{"compound": "near-interface Si vacancy in SiO2/Si0.75Ge0.25(110) with the Si0.75Ge0.25 strained to match Si", "system": "8.5 Å into the Si0.75Ge0.25 from interface 2, at a site bonded to 1 Ge + 3 Si", "method": "HSE06", "remark": "one site in one model; one charge is only metastable; a nearby site is lower; a lower state of another sort isn't counted; this method missed its lab check", "transition level above valence band of Si0.75Ge0.25 (+1/0) [eV]": -0.27, "transition level below conduction band of Si0.75Ge0.25 (+1/0) [eV]": 1.16, "transition level above valence band of amorphous SiO2 (+1/0) [eV]": 3.58, "transition level below conduction band of amorphous SiO2 (+1/0) [eV]": 3.89}
{"compound": "hafnon (HfSiO4)", "system": "tantalum in an interstitial position, in the lowest form on its migration path", "method": "HSE06", "remark": "a rival form or path lies close; the supercell may bias an open shell's anisotropy; not checked against measurements", "lowest principal value of the elastic dipole (positive if it expands the crystal) (charge +2, Fermi level at the valence band top) [eV]": 13.9, "middle principal value of the elastic dipole (positive if it expands the crystal) (charge +2, Fermi level at the valence band top) [eV]": 15.5, "highest principal value of the elastic dipole (positive if it expands the crystal) (charge +2, Fermi level at the valence band top) [eV]": 32.7}
{"compound": "hydroxylated α-Al2O3(0001) surface with 15.3 bridging OH groups per nm²", "system": "band of the antisymmetric C-H stretch of CH3 bonded to Si (6 modes per cell) at the reacting site before the step O-SiMe3* + TiCl4 → O-TiCl3* + SiMe3Cl (earlier: SiMe3(NMe2) binds at O-H and loses NMe2 as HNMe2), 1.4 nm² cell", "method": "PBEsol", "remark": "such values missed their lab check in r2SCAN+rVV10", "harmonic wavenumber (intensity-weighted mean) [cm-1]": 3024}
{"compound": "aqueous-phase scission of the tin–oxygen bond in Sn(OH)-OSnOH (a molecular model for SnO) by H2O2 (whose oxygen–oxygen bond stays intact)", "system": "3 further explicit waters, etchant at 1 mol/L, an alternative to the lowest path found, direct path with no adduct", "method": "ωB97M-V/C-PCM//B3LYP-D4", "remark": "this method missed its lab check; the metal has fewer neighbors than in many solids, so may react far more easily than its film; the metal may hold too few waters; ωB97M-V's barriers on metals are below measured ones; forms with a further bridge, which can be much lower, were left out", "Gibbs energy barrier at 25 °C (largest rise from the reactants or any minimum reached first) [kJ/mol]": 35.5}
{"compound": "amorphous In-Zn mixed oxide with a molar In-to-Zn ratio of 5:1", "system": "H on metal at an O vacancy holding one H (charge +1)", "method": "LAK on r²SCAN geometries", "remark": "such values missed their lab check, which had only other elements; a learned potential made the glass; some sites include a lasting rearrangement of the glass", "size of the quadrupole coupling C_Q of ²H (mean over 21 sites) [MHz]": 0.048, "size of the quadrupole coupling C_Q of ²H (lowest of 21 sites) [MHz]": 0.014, "size of the quadrupole coupling C_Q of ²H (highest of 21 sites) [MHz]": 0.081, "scatter (1σ) of the size of the quadrupole coupling C_Q of ²H (over 21 sites) [MHz]": 0.014, "size of the quadrupole coupling C_Q of ²H (mean over the 10 sites where it's bonded to 2 In) [MHz]": 0.050, "size of the quadrupole coupling C_Q of ²H (mean over the 4 sites where it's bonded to 3 In) [MHz]": 0.045}
{"compound": "beta-Ga2O3", "space_group": "C2/m", "system": "Pd on Ga's site, octahedral Ga site, charge +1, no free-carrier scattering, 1e20 defects/cm³", "method": "PBEsol (partly with r²SCAN force constants) + T-matrix and Boltzmann transport", "remark": "the same calculation in r2SCAN missed its lab check on dopants that give free carriers", "mean phonon-defect scattering rate from the mass change alone (1.5 THz) [ns⁻¹]": 0.16, "mean phonon-defect scattering rate from the mass change alone (2 THz) [ns⁻¹]": 0.72, "mean phonon-defect scattering rate from the mass change alone (3 THz) [ns⁻¹]": 6.6, "mean phonon-defect scattering rate from the mass change alone (4 THz) [ns⁻¹]": 16, "mean phonon-defect scattering rate from the mass change alone (6 THz) [ns⁻¹]": 7.9}
{"compound": "elementary step SiCl3CH3* → CH3* + SiCl3* over Si/Ti-terminated C54-TiSi2(131) with lattice axes ordered a < b < c", "method": "harmonic transition-state theory on optB88-vdW//rev-vdW-DF2", "remark": "the same calculation in rev-vdW-DF2 missed its lab check on barriers; the path may rise further; only an estimate, as no saddle converged; further bonds break past the saddle", "log10 of the forward rate constant in s⁻¹ (200 °C)": 4.9, "log10 of the forward rate constant in s⁻¹ (300 °C)": 6.0, "log10 of the forward rate constant in s⁻¹ (400 °C)": 6.9, "log10 of the backward rate constant in s⁻¹ (300 °C, per site at unit coverages)": -1.8, "log10 of the reaction probability per collision from the gas (300 °C)": -1.5}
{"compound": "Si(110) with one H on each top Si atom", "system": "etch step (*Si)(*SiH)SiBr2 + Br(g) → Si-Br-Si, with the radical bridging the two atoms whose bond has parted (Br• breaking the Si-Si chain bond; once the site has reacted with 1 HBr), 1.25 nm² cell", "method": "RPBE//r²SCAN+rVV10", "remark": "not checked against measurements; other bonds change too; without the halogen atom's spin-orbit coupling", "reaction energy (from the separated reactants to the product) [eV]": -1.40}
{"compound": "α-cristobalite SiO2(101) with 4.9 single silanols per nm²", "system": "band of the antisymmetric C-H stretch of CH3 bonded to N (the higher in wavenumber of 2 such; 6 modes per cell) at the reacting site after the step B-O-H* + Hf(NMe2)4 → B-O-Hf(NMe2)3* + HNMe2 (earlier: BCl3 binds at O-H and loses Cl as HCl, then H2O replaces the grafted group's Cl with OH, releasing HCl (twice)), 1.6 nm² cell", "method": "r²SCAN+rVV10", "remark": "such values missed their lab check in r2SCAN+rVV10; the product may have lower forms", "harmonic wavenumber (intensity-weighted mean) [cm-1]": 3053, "anharmonic wavenumber (Morse estimate) [cm-1]": 2923, "harmonic wavenumber with D in place of H [cm-1]": 2258}
{"compound": "isolated Pt adatom on Pt(111) carrying one N atom per four surface atoms", "method": "r²SCAN+rVV10", "remark": "the program warned about an electronic state; the added element's arrangement is assumed", "distance to the nearest N atom (at the easiest hop's saddle) [Å]": 1.85, "height above the clean surface's outermost atom (at the easiest hop's saddle) [Å]": 1.44, "Bader charge (at the easiest hop's saddle) [e]": 0.26, "magnitude of its Hirshfeld spin moment (at the easiest hop's saddle) [μB]": 0.00}
{"compound": "gaseous PtCl2(PMe3)⁻", "system": "doublet, anion of: dichloro(trimethylphosphine)platinum", "method": "ωB97X-D3(BJ)", "highest Hirshfeld spin population on one Cl atom": 0.18, "Hirshfeld spin population on the trimethylphosphine ligand": 0.07}
{"compound": "reaction Mo(CH2CHCH2)Cp(CO)2* → MoCp(CO)2* + CH2CHCH2* on Mo(321) precovered with 10.8 H per nm²", "system": "1.67 nm² cell", "method": "harmonic transition-state theory on RPBE//rev-vdW-DF2", "remark": "an adsorbate's ring lies on the surface, and has nearly left its metal; may be too fast, as any rise to the separated fragments isn't counted; the reactant is unbound in this method, so this means little", "log10 of the forward rate constant in s⁻¹ (200 °C)": 13.0, "log10 of the forward rate constant in s⁻¹ (300 °C)": 13.1, "log10 of the forward rate constant in s⁻¹ (400 °C)": 13.1}
{"compound": "the gas-phase dissociative ionization e⁻ + Ti(OMe)3(OSiMe3) → Ti(OMe)3 + OSiMe3⁺ (rearranged) + 2 e⁻", "method": "r²SCAN-D4//ωB97X-D3(BJ)", "remark": "not checked against measurements", "thermochemical threshold energy at 0 K [eV]": 11.02}
{"compound": "P21/c-phase Hf0.5Zr0.5O2 doped with magnesium (3.12% of cations), with oxygen vacancies on 1.56% of oxygen sites for charge compensation and on another 1.56% without compensation", "system": "stress-free, one quasi-random Zr16Hf15MgO62 cell", "method": "r²SCAN+rVV10", "effective coordination number of Mg": 5.8, "mean bond length of Mg [Å]": 2.122, "effective coordination number of Hf": 6.6, "mean bond length of Hf [Å]": 2.121, "effective coordination number of Zr": 6.5, "mean bond length of Zr [Å]": 2.136}
{"compound": "gas-phase dissociative ionization e⁻ + NEtMe2 → NMe2⁺ (rearranged) + C2H5 + 2 e⁻", "system": "parent molecule: ethyldimethylamine", "method": "B2GP-PLYP-D3(BJ)//ωB97X-D3(BJ)", "remark": "this method's mean absolute error is over its lab check's limit", "thermochemical threshold energy at 0 K [eV]": 8.91}
{"compound": "the reaction TaCp(CO)4(g) + 2 SiH3N(CH3)2(g) → TaSi2(s) + 2 CH3NCH2(g) + 5/2 C2H4(g) + 4 CO(g) + 3/2 H2(g)", "method": "r²SCAN+rVV10//rev-vdW-DF2", "remark": "this method missed its lab check, putting depositions too far uphill", "electronic reaction energy [eV]": 5.47, "reaction free energy with each gas at 1 bar (200 °C) [eV]": 0.38, "reaction free energy with each gas at 1 bar (300 °C) [eV]": -0.61, "reaction free energy with each gas at 1 bar (400 °C) [eV]": -1.59}
{"compound": "the reaction Cu(hfac)(cod)* → Cu(hfac)* + cod* on Al-terminated θ-CuAl2(001) precovered with 13.7 H per nm²", "system": "1.83 nm² cell, cod: 1,5-cyclooctadiene, hfac: hexafluoroacetylacetonate", "method": "optB88-vdW//rev-vdW-DF2", "remark": "the same calculation in rev-vdW-DF2 missed its lab check on clean surfaces' barriers; the surface itself rearranges; the layer rearranges into a higher form than its reference, and a lower one may exist; an adsorbed state may be short-lived; it may split as it lands; the barrier may be too high, as the path starts above the reactants' lowest state; may include a further rebuilding of the surface; the path may rise further; only an estimate, as no saddle converged; further bonds break past the saddle", "activation barrier from the adsorbed reactant [eV]": 1.14}
{"compound": "Si2CN4", "space_group": "Aea2", "system": "Br on N's site, on the 8b site with 1 C neighbours at a mean 1.21 Å", "method": "DD-RSH-CAM", "transition level above valence band (+2/0) [eV]": 1.42, "transition level below conduction band (+2/0) [eV]": 6.04}
{"compound": "near-interface N vacancy in HfO2/GaN(0001)", "system": "6.2 Å into the GaN from interface 2, the N face, (000-1), of GaN against HfO2, at a site bonded to 4 Ga", "method": "HSE06", "remark": "one site in one model; shallow levels aren't counted", "stable charge with the Fermi level at the VBM of GaN [e]": 3, "stable charge with the Fermi level at the CBM of GaN [e]": -1}
{"compound": "bilayer of H-WSTe (S-W-Te from the bottom) in AbA AcA stacking", "system": "sites lettered from the bottom, anions in capitals", "method": "r²SCAN+rVV10", "remark": "not checked against measurements; rough, as the gap is nearly or fully closed", "energy relative to AbA BaB stacking [meV per unit cell]": 77.93, "interlayer spacing between the facing atomic planes [Å]": 3.907, "electrostatic potential step (vacuum above minus below) [mV]": 2743.6}
{"compound": "m-ZrO2 (space group P21/c) with substitutional La at 3.12% of cation sites and Cl at 1.56% of anion sites", "system": "stress-free, one quasi-random Zr31LaO63Cl cell", "method": "HSE06 on r²SCAN+rVV10 geometries", "remark": "not checked against measurements", "energy relative to the polar Pca21 phase [meV per formula unit]": -56.0}
{"compound": "P vacancy near the interface of Al2O3 on InP(001) with In surface termination", "system": "2.0 Å into the InP from interface 1, the upper cation-terminated (001) face of InP against Al2O3", "method": "HSE06", "remark": "one site in one model; a metastable level; this method missed its lab check", "transition level above valence band of InP (+3/+2) [eV]": 0.58}
{"compound": "single Cr atom adsorbed on clean AlN(10-10)", "method": "HSE06+D3(BJ)//r²SCAN+rVV10", "remark": "the same calculation in r2SCAN+rVV10 missed its lab check on metal adatoms", "adsorption energy from the free atom (negative if bound) [eV]": -2.001}
{"compound": "elementary step WOCl4* → WOCl3* + Cl* on Si-terminated WSi2(112) (tetragonal phase) at an initial Cl* coverage of 6.4 nm⁻²", "system": "1.24 nm² cell", "method": "r²SCAN+rVV10//rev-vdW-DF2", "remark": "the same calculation in rev-vdW-DF2 missed its lab check on clean surfaces' barriers; the surface itself rearranges; the layer has a lower arrangement that the search missed; may include a further rebuilding of the surface; only an estimate, as no saddle converged", "activation barrier from the adsorbed reactant [eV]": 0.67}
{"compound": "hydrogenated amorphous silicon (a-Si:H) containing 10% hydrogen (H12Si108 supercell)", "system": "reaction Si-H + NH3 → Si-NH2 + H2 of one molecule with one Si-H bond, at one 1.5 Å bond picked as typical, with the attacked Si bonded to H at 1.50, Si at 2.33, Si at 2.35 and Si at 2.48 Å, and the leaving H to 1 Si", "method": "r²SCAN+rVV10", "remark": "a learned potential made the glass; some cells of the glass have a lower form; the highest of 2 saddles", "zero-point correction to the transition-state energy (relative to the free gas and the empty glass) [eV]": -0.06}
{"compound": "NbSi2", "space_group": "P6_222", "system": "scandium substitutional on niobium", "method": "r²SCAN", "remark": "not checked against measurements", "solution energy (against bulk Sc and bulk Nb) [eV]": 0.57}
{"compound": "Ta substituting for Sc at the Σ5 (310)[001] symmetric tilt grain boundary in L12 Al3Sc", "system": "substituting on the most open Sc site, one solute atom per 1.06 nm²", "method": "r²SCAN", "remark": "not checked against measurements", "segregation energy from a substitutional site in bulk Al3Sc (negative if bound) [eV]": 0.50}
{"compound": "OH⁻-mediated Ga–As bond scission in the GaAs model cluster Ga(OH)2(H2O)-AsH2 in water", "system": "no further explicit waters, etchant at 1 mol/L, hydrolysis", "method": "r²SCAN-D4/SMD//B3LYP-D4", "remark": "this method missed its lab check; the change with temperature is unreliable; the metal has fewer neighbors than in many solids, so may react far more easily than its film; the metal may hold too few waters; with so few waters the barrier may be far off; ωB97M-V's barriers on metals are below measured ones", "log10 of the Eyring rate per bond in s⁻¹ (80 °C, 1 mol/L of etchant)": -1.3}
{"compound": "surface reaction (CH3)2NNH2(ads) → CH3N(CH2)NH2(ads) + H(ads) on Rh(111) precovered with 1.9 ethylcyclopentadienyl groups per nm²", "system": "1.57 nm² cell", "method": "RPBE//rev-vdW-DF2", "remark": "the clean surface's cell may differ in width", "energy of the transition state less that on the clean surface, both relative to the gas [eV]": 0.58}
{"compound": "4H-SiC", "system": "beryllium substitutional on silicon, 4H polytype, charge 0, spin 1, on the hexagonal site of Si, about Cs symmetry, nucleus: C with 3 Si at 1.87 Å and 1 Be at 2.07 Å, with the most spin, mean of 2 alike", "method": "HSE06", "principal ¹³C hyperfine value (smallest in size) [MHz]": 6.05, "principal ¹³C hyperfine value (middle in size) [MHz]": 8.92, "principal ¹³C hyperfine value (largest in size) [MHz]": 67.3, "core-polarization part of the isotropic ¹³C hyperfine coupling [MHz]": -24.2}
{"compound": "the gas-phase oxidative addition Pt(CH3)2(CO)2 + GeH4 → PtH(GeH3)(CH3)2(CO)2", "method": "transition-state theory with Eckart tunneling on r²SCAN-D4//ωB97X-D3(BJ)", "remark": "the same calculation in ωB97M-V missed its lab check on rates; may be far slower at low pressure", "log10 of the rate constant in cm³ molecule⁻¹ s⁻¹ (100 °C, high-pressure limit)": -25.3, "log10 of the rate constant in cm³ molecule⁻¹ s⁻¹ (200 °C, high-pressure limit)": -22.8, "log10 of the rate constant in cm³ molecule⁻¹ s⁻¹ (300 °C, high-pressure limit)": -21.2, "log10 of the rate constant in cm³ molecule⁻¹ s⁻¹ (400 °C, high-pressure limit)": -20.0}
{"compound": "GaAs", "system": "pair made of gallium on the arsenic site and hydrogen in an interstitial position, charge 0, spin 1/2, about Cs symmetry, nucleus: Ga with 4 As at 2.45 to 2.47 Å, 6.22 Å from the atom with the most spin, mean of 2 alike", "method": "PBEsol on HSE06 geometries", "net spin on the atom (in its Voronoi cell) [electrons]": 0.017}